Calculated properties

Q: What does PBEsol give for TlSiP [R3m]?
A: The E_form is 0.2 eV atom⁻¹.

Q: What does LDA give for BaSc2Zn2 [Cmmm] (remark: doubtful: it includes the strain energy of another functional's geometry)?
A: The E_form is -0.1 eV atom⁻¹.

Task: estimate the r²SCAN+rVV10 result for 2H-silicon carbide (+0.75% (11-20) biaxial strain).
Answer: energy difference ΔE with respect to the unstrained lattice 2.044 meV/atom and half-trace of the in-plane stress tensor (compression negative) 4.292 GPa

Task: estimate the PBEsol result for Pb3MgSe2Te2 [R3m].
Answer: effective mass of electrons 0.20 m_0